Q: What does DFT-PBEsol give for the (0 1 0) Ga6PAs5 surface (No. 8) (slab thickness = 17.9 Å)?
A: The electron affinity is 4.1 eV.